rev-vdW-DF2 gives triclinic Ge2ZnO2BrCl (P-1, no. 2) an energy of mixing from Ge2ZnO2Cl2 and Ge2ZnO2Br2 in the C2/m structure of 1.353 meV/atom.